Simulation summary

According to r²SCAN, triclinic TiSiTe₃ in P1̄ has a calculated bandgap of 0.2 eV.